Simulation summary

diffusion of the Ni vacancy along the Σ5 (310)[001] symmetric tilt grain boundary in CsCl-type NiAl by DFT-PBEsol (remark: not checked against measurements) -> segregation energy of the defect from the NiAl lattice interior (negative = trapped at the boundary) -0.07 eV